Calculated properties

bare Cu(100), surface Cu atom (bonded to 8 Cu, and to N of the adsorbate; 0.3 Å above the adsorbate-free surface's top heavy atom) beside intact adsorbed SiMe3(NMe2), coverage 0.99 per nm²; RPBE ΔSCF on r2SCAN+rVV10 geometries (remark: its lab check passed, but had no case like this); BE(Cu 2p3/2) relative to the Fermi edge with single-line experimental calibration: 932.32 eV; Cu 2p3/2 chemical shift referenced to the substrate's own Cu 2p3/2 line: -0.49 eV